First-principles data

- Fm-3m K2SnCl6(100) on I4/mmm CaO2(001): r²SCAN+rVV10 ideal work of separation (W_sep) 0.187 J/m², closest atomic contact across the interface 2.77 angstrom, interfacial dipole energy 0.0286 eV
- Fm-3m NbN(100) covered by I4/mmm In(110), lattice match 2: r²SCAN+rVV10 ideal work of separation (W_sep) 1.15 J/m², closest atomic contact across the interface 2.51 angstrom, work function difference (In minus NbN) 0.892 eV
- Ag(111) on Si-ended Ti3SiC2(0001) (312 MAX structure): r²SCAN+rVV10 separation work 2.24 J/m², effective work of adhesion min(W_sep, 2γ_metal) 2.24 J/m², contact angle (CA) 36.0 °, interface distance d_int 2.16 angstrom
- Pm-3m YbPd(110) on Pnma P2O5(100): r²SCAN+rVV10 (remark: this method failed a lab check: work of separation) ideal work of separation (W_sep) 0.395 J/m²